Simulation summary

Q: What does rev-vdW-DF2//r2SCAN+rVV10 give for the reaction Ga(NMe2)* + 2 F* → Ga vacancy + GaF2(NMe2)(g) at a top Ga atom (originally bonded to 6 F) on six-coordinated surface site of GaF3(01-12) (2.01 nm^2 surface supercell) (remark: not checked against measurements; a state may be metastable)?
A: The ΔE_des of the etch product is 3.66 eV.

Q: What does HSE06 give for B on Si's site next to vanadium (V, which isn't a vacancy) on Si's site in 4H-SiC [P63mc] (in its lowest form at each charge) (remark: not checked against measurements)?
A: The Ω_rel for q = -1 with EF at the valence-band maximum is -2.7 Å³, the defect relaxation volume in charge state -1 at EF = E_CBM is -3.1 Å³, the strain derivative of the defect formation energy, dE_f/dε, for biaxial tension in the (001) plane, q = -1, EF at the VBM is 78 meV/%, the lowest slope of formation energy vs. tensile strain among defect orientations, uniaxial stress along [100], charge -1, Fermi level at the valence band maximum is 21 meV/% and the strain coefficient of the formation energy (tension positive) for uniaxial loading along [100] with free lateral relaxation, most positive over orientations, charge -1, Fermi level at EV is 44 meV/%.